Computed values

[one-shot HSE06 on r²SCAN+rVV10 orbitals and geometries] polar o-phase (Pca21) HfO2 (101) film with 12 layers of metal ions and vacuum on both sides, polar axis: c, supercell: 1×2, negative-to-positive face transfer: 1 O²⁻ per 73 Å² (remark: not checked against measurements; the bare film is only metastable): energy of the modified slab minus that of the bare slab, per pair of charges added to the faces = -2.643 eV, IP − IP_bare (each from the bulk valence band edge and averaged over both faces) = 0.10 eV
[one-shot HSE06 on r²SCAN+rVV10 orbitals and geometries] polar o-phase (Pca21) ZrO2 (010) film with 2 layers of metal ions and vacuum on both sides, polar axis along c, 2 H2O adsorbed on each surface per 27 Å² cell (remark: the same calculation in r2SCAN+rVV10 missed its lab check; the bare film is only metastable): mean H2O uptake energy per molecule, relative to the adsorbate-free film (negative if downhill) = -1.358 eV
[PBEsol on r²SCAN+rVV10 geometries] polar o-phase (Pca21) Hf0.5Zr0.5O2 (011) film with 8 layers of metal ions and vacuum on both sides, polar axis c, Hf and Zr in alternate planes, with 1 × (O replaced by N on the positive face and O replaced by F on the negative face) per 37 Å² cell (remark: not checked against measurements; the bare film is only metastable): energy change from the bare film (per pair of charges put on the faces, taking up HF and NH3 and giving off H2O, negative if favorable) = 0.014 eV